Relaxed structures from a DFT study of an ordered monolayer of the silanetriol C10H7F17O3Si (O-H* + R-Si(OH)3 → O-Si(OH)2R* + H2O, R = 1H,1H,2H,2H-perfluorodecyl) on hydroxylated wurtzite ZnO(0001), with 5.6 bridging OH per nm²

They can include metastable forms, forms that only their symmetry keeps from distorting, and reference structures, such as a clean host or a free molecule. Many lattices were held, and may come from another functional. Learned potentials proposed many of the starting structures, and made any amorphous part.

A slab (20 C, 34 F, 20 H, 49 O, 2 Si and 40 Zn atoms), relaxed in rev-vdW-DF2 with the first 45 atoms held:
165
Lattice="-5.587 12.9026 0 -5.587 -3.2257 0 0 0 48" pbc="T T F"
H -4.724 -1.65 1
H -4.724 1.576 1
H -4.724 4.802 1
H -10.311 8.027 1
H -4.724 8.027 1
O -4.727 -1.648 1.964
O -1.915 -0.029 1.997
O -4.727 1.577 1.964
O -7.502 3.197 1.997
O -1.915 3.197 1.997
O -4.727 4.803 1.964
O -7.502 6.423 1.997
O -10.314 8.029 1.964
O -4.727 8.029 1.964
O -7.502 9.649 1.997
Zn -3.688 -0.035 2.626
Zn -6.699 1.585 2.592
Zn -1.112 1.585 2.592
Zn -3.688 3.19 2.626
Zn -6.699 4.81 2.592
Zn -9.275 6.416 2.626
Zn -3.688 6.416 2.626
Zn -6.699 8.036 2.592
Zn -9.275 9.642 2.626
Zn -6.699 11.262 2.592
O -3.836 -0.047 4.559
O -6.568 1.587 4.586
O -0.981 1.587 4.586
O -3.836 3.179 4.559
O -6.568 4.812 4.586
O -9.422 6.405 4.559
O -3.836 6.405 4.559
O -6.568 8.038 4.586
O -9.422 9.63 4.559
O -6.568 11.264 4.586
Zn -1.949 -0.026 5.166
Zn -7.536 3.2 5.166
Zn -1.949 3.2 5.166
Zn -7.536 6.425 5.166
Zn -7.536 9.651 5.166
Zn -4.723 -1.661 5.272
Zn -4.723 1.565 5.272
Zn -4.723 4.791 5.272
Zn -10.31 8.016 5.272
Zn -4.723 8.016 5.272
O -1.994 -0.031 7.163
O -4.748 1.59 7.233
O -7.574 3.189 7.223
O -1.88 3.203 7.166
O -4.717 4.824 7.246
O -7.477 6.429 7.169
O -10.296 8.038 7.214
O -7.548 9.623 7.18
O -4.727 -1.667 7.26
O -4.755 7.994 7.26
Zn -3.747 3.192 7.804
Zn -9.35 6.397 7.773
Zn -6.61 11.259 7.767
Zn -3.828 -0.02 7.929
Zn -6.608 1.6 7.936
Zn -1.036 1.553 7.864
Zn -6.601 4.791 7.875
Zn -6.625 8.051 7.942
Zn -9.373 9.631 7.946
Zn -3.811 6.416 8.024
O -3.636 3.206 9.738
O -9.277 6.378 9.705
O -6.525 11.256 9.711
O -3.893 0.006 9.91
O -1.07 1.458 9.859
O -6.576 4.781 9.866
O -6.572 1.609 9.954
O -6.666 8.131 10.001
O -9.393 9.587 9.957
O -3.911 6.435 10.089
Zn -4.802 -1.688 10.52
Zn -1.984 -0.16 10.513
Zn -1.856 3.163 10.515
Zn -7.478 6.408 10.492
Zn -10.298 7.92 10.463
Zn -4.773 8.193 10.546
Zn -4.656 1.716 10.615
Zn -4.715 4.658 10.562
Zn -7.546 9.844 10.627
Zn -7.563 3.204 10.659
O -4.892 3.247 12.01
O -4.923 9.8 11.966
O -7.849 11.402 12.061
O -7.958 6.082 12.443
O -4.94 -1.607 12.478
O -1.636 2.735 12.513
H -8.945 6.292 12.503
H -6.296 -0.992 12.602
O -7.499 3.51 12.605
H -7.841 5.078 12.629
H -5.578 9.919 12.682
O -3.559 0.669 12.846
H -2.339 2.09 12.802
Si -3.511 -1.021 13.029
H -5.608 5.863 13.024
Si -6.019 3.162 13.217
H -4.366 1.051 13.308
H -6.601 0.943 13.499
O -5.934 1.604 13.814
H -4.038 5.779 13.825
F -5.755 7.977 13.901
C -5.124 5.7 14.004
C -5.519 4.331 14.595
C -3.386 -1.507 14.845
F -1.45 1.006 14.792
C -5.572 6.92 14.791
H -8.893 10.293 14.863
H -4.692 3.9 15.182
F -3.482 7.956 15.217
H -4.387 -1.287 15.256
H -6.376 4.433 15.281
F -6.783 6.72 15.419
H -6.897 11.594 15.55
F -3.492 1.137 15.687
C -2.319 -0.955 15.811
C -2.243 0.56 15.84
C -4.573 7.433 15.865
F -1.518 3.32 16.052
F -6.078 9.286 16.15
F -9.304 7.133 16.469
F -4.145 6.374 16.619
H -2.533 -1.313 16.831
C -5.173 8.519 16.834
C -1.64 1.174 17.142
F -5.897 -2.39 17.197
C -1.799 2.737 17.256
C -9.69 6.262 17.448
F -6.443 2.392 17.453
F -3.102 2.998 17.567
F -8.615 5.526 17.848
F -5.83 7.877 17.842
F -5.166 0.063 17.889
F -9.112 9.15 18.125
F -2.262 0.616 18.227
C -6.453 0.178 18.328
F -5.84 10.859 18.318
C -6.736 1.703 18.596
C -4.635 10.318 18.672
F -5.304 4.386 18.775
F -2.468 5.11 18.89
C -9.265 8.245 19.139
F -8.051 7.692 19.425
F -6.585 -0.503 19.508
F -4.608 1.896 19.702
F -4.817 9.478 19.731
F -3.541 -1.636 19.785
C -5.907 2.302 19.794
C -5.934 3.867 19.867
F -7.233 4.288 19.874
F -5.469 12.623 20.255
C -9.753 9.023 20.411
C -8.934 10.321 20.728
F -7.612 10.047 20.811
F -6.432 1.817 20.959
F -5.227 5.825 20.999
C -5.244 4.479 21.132
F -3.972 4.04 21.256
F -9.654 8.202 21.495
F -3.765 -2.093 21.917
F -5.926 4.168 22.256

A slab (10 H, 45 O and 40 Zn atoms), relaxed in rev-vdW-DF2 with the first 45 atoms held:
95
Lattice="-5.587 9.677 0 -5.587 -6.4513 0 0 0 48" pbc="T T F"
H -4.724 -4.875 1
H -4.724 -1.65 1
H -4.724 1.576 1
H -4.724 4.802 1
H -4.724 8.027 1
O -4.727 -4.874 1.964
O -4.727 -1.648 1.964
O -7.502 -0.029 1.997
O -1.915 -0.028 1.997
O -4.727 1.577 1.964
O -7.502 3.197 1.997
O -1.915 3.197 1.997
O -4.727 4.803 1.964
O -7.502 6.423 1.997
O -4.727 8.029 1.964
Zn -3.689 -3.261 2.626
Zn -6.699 -1.641 2.592
Zn -9.276 -0.035 2.626
Zn -3.689 -0.035 2.626
Zn -6.699 1.585 2.592
Zn -1.112 1.585 2.592
Zn -9.276 3.19 2.626
Zn -3.689 3.19 2.626
Zn -6.699 4.81 2.592
Zn -6.699 8.036 2.592
O -3.836 -3.272 4.559
O -6.568 -1.639 4.586
O -3.836 -0.047 4.559
O -6.568 1.587 4.586
O -0.981 1.587 4.586
O -9.423 3.179 4.559
O -3.836 3.179 4.559
O -6.568 4.812 4.586
O -3.836 6.405 4.559
O -6.568 8.038 4.586
Zn -7.536 -0.026 5.166
Zn -1.949 -0.026 5.166
Zn -7.536 3.2 5.166
Zn -1.949 3.2 5.166
Zn -7.536 6.425 5.166
Zn -4.723 -4.886 5.272
Zn -4.723 -1.661 5.272
Zn -4.723 1.565 5.272
Zn -4.723 4.791 5.272
Zn -4.723 8.016 5.272
O -2 -0.07 7.134
O -7.576 6.407 7.129
O -4.73 -4.924 7.22
O -4.748 -1.599 7.226
O -7.58 -0.054 7.21
O -4.712 1.588 7.25
O -7.555 3.219 7.189
O -1.965 3.206 7.169
O -4.714 4.806 7.304
O -4.676 8.021 7.274
Zn -1.053 1.548 7.746
Zn -3.844 -3.251 7.824
Zn -6.617 1.578 7.787
Zn -6.61 8.014 7.755
Zn -6.605 -1.658 7.897
Zn -6.628 4.844 7.851
Zn -3.793 -0.028 7.988
Zn -9.372 3.199 7.999
Zn -3.771 3.17 7.987
Zn -3.799 6.416 8.042
O -3.973 -3.269 9.745
O -1.082 1.433 9.673
O -6.601 7.9 9.683
O -6.66 1.606 9.752
O -6.667 4.954 9.846
O -6.57 -1.696 9.882
O -3.749 0.021 9.97
O -3.717 3.144 10.015
O -9.357 3.242 10.067
O -3.816 6.421 10.209
Zn -4.883 -4.814 10.504
Zn -1.858 -0.164 10.505
Zn -7.418 -0.05 10.529
Zn -1.782 3.07 10.526
Zn -7.43 3.251 10.49
Zn -4.819 4.711 10.547
Zn -7.735 6.503 10.486
Zn -4.88 8.114 10.619
Zn -4.675 -1.597 10.733
Zn -4.862 1.562 10.672
O -5.804 3.322 11.836
O -5.809 0.032 11.873
O -6.035 -4 11.999
O -3.152 -2.313 12.011
O -6.132 9.018 12.003
H -0.267 0.119 12.528
H -5.581 -3.379 12.602
H -2.598 -1.737 12.575
H -5.873 0.106 12.842
H -5.885 3.4 12.804
